DFT results

Calculations on Ba₂BiInSe₅ (space group Cmc2₁, #36) with HSE06 yield a net magnetic moment of 0.00 μB per atom.
Calculations on Cu₁₆Hg₇RuS₈Si₈Te₂₄ (space group Cm, #8) with r2SCAN+rVV10 yield a net magnetic moment of 0.00 μB per atom.
With r2SCAN+rVV10, we obtain for CuF₆Pb (space group P1̄, #2) a net magnetic moment of 0.12 μB per atom.
With r2SCAN+U, we obtain for Ga8V7SbO24 (space group C2/m) (remark: the magnetic order is undecided) a net magnetic moment of 0.15 μB per atom.
With GGA-PBEsol, we obtain for Fe3Co4Si (space group I4/mmm) a net magnetic moment of 1.72 μB per atom.
With r²SCAN, we obtain for magnesium zirconium molybdate (space group Pna2₁, #33) a net magnetic moment of 0.00 μB per atom.
Calculations on Ag₈Ge₄Hg₃RhS₈Te₈ (space group P1, #1) with r²SCAN yield a net magnetic moment of 0.00 μB per atom.
Calculations on Mn2Os7 (space group P-3m1) with r²SCAN yield a net magnetic moment of 0.32 μB per atom.
Calculations on V5Ge (space group P42/mmc) with r²SCAN (remark: the magnetic order is undecided) yield a net magnetic moment of 0.05 μB per atom.
Calculations on B₂H₃InO₁₄Zn₈ (space group C2, #5) with r2SCANh yield a net magnetic moment of 0.00 μB per atom.
Calculations on As₁₆Mg₁₅P₁₆PbSn₁₆ (space group C2, #5) with HSEsol yield a net magnetic moment of 0.00 μB per atom.
With r2SCANh, we obtain for wurtz-stannite Ag₂CdS₄Si a net magnetic moment of 0.00 μB per atom.
With r²SCAN, we obtain for Heusler Co₂FeSi a net magnetic moment of 1.50 μB per atom. When it is measured, the saturation moment per atom is 1.5 μB (L2_1 Heusler).
Calculations on body-centered cubic gold with r²SCAN yield a net magnetic moment of 0.00 μB per atom.
Calculations on Cu₂MgSiTe₄ (space group I4̄2m, #121) with r2SCAN+rVV10 yield a net magnetic moment of 0.00 μB per atom.
Calculations on ZnGa2GeO6 (space group R3) with r²SCAN yield a net magnetic moment of 0.00 μB per atom.